First-principles data

LAK on r2SCAN geometries run on a-InGaO (In:Ga = 1:1), In atom (bonded to 5 O; 3.78 Å from the defect) at interstitial H (charge -1; as H on metal; nearest metals In at 1.8 Å, In at 2.0 Å, Ga at 3.1 Å, Ga at 3.5 Å and Ga at 3.7 Å) (remark: such values missed their lab check, which had only other elements; a learned potential made the glass; usually not the lowest form at this charge) finished: ¹¹⁵In NMR quadrupolar coupling parameter C_Q = -132 MHz
HSE06 on r2SCAN geometries run on amorphous In-Zn oxide (In:Zn = 1:2), In atom (bonded to 5 O; to 6 O without the defect; 2.55 Å from the defect) at an O vacancy (charge +2; the missing O was bonded to 2 In and 2 Zn; nearest metals Zn at 2.2 Å, In at 2.5 Å, In at 2.6 Å, Zn at 2.7 Å and Zn at 3.1 Å) (remark: such values missed their lab check, which had only other elements; a learned potential made the glass) finished: ¹¹⁵In NMR quadrupolar coupling parameter C_Q = -269 MHz
r2SCAN run on amorphous In-Zn oxide (In:Zn = 5:1), In atom (bonded to 6 O at 2.11 to 2.45 Å), defect-free, quenched sample 4 (remark: such values missed their lab check, which had only other elements; a learned potential made the glass) finished: ¹¹⁵In NMR quadrupolar coupling parameter C_Q = 153 MHz, electric-field-gradient (EFG) asymmetry η = 0.89
HSE06 on r2SCAN geometries run on amorphous oxide with a metal composition of In:Ga:Zn = 5:1:6, In atom (bonded to 5 O at 2.02 to 2.55 Å), melt-quench model no. 6, without defects (remark: such values missed their lab check, which had only other elements; a learned potential made the glass) finished: ¹¹⁵In NMR quadrupolar coupling parameter C_Q = -438 MHz